Computed values

At the DFT-r2SCAN level, Si shows a longitudinal acoustic velocity (vL) of 9.02 km/s, a shear sound velocity of 5.45 km/s and a θ_Debye of 656 K. Experimentally, it has a longitudinal speed of sound of 8.95 km/s (298 K, isotropic average from elastic moduli), a transverse speed of sound of 5.344 km/s (cubic, 0 K) and a Debye temperature of 650 K (diamond).

According to BLYP, chalcopyrite CdSnAs2 in I-42d has a longitudinal acoustic velocity (vL) of 3.66 km/s, a shear sound velocity of 2.07 km/s and a θ_Debye of 215 K. As measured, it has a transverse speed of sound of 2.06 km/s and a Debye temperature of 223 K (from elastic constants).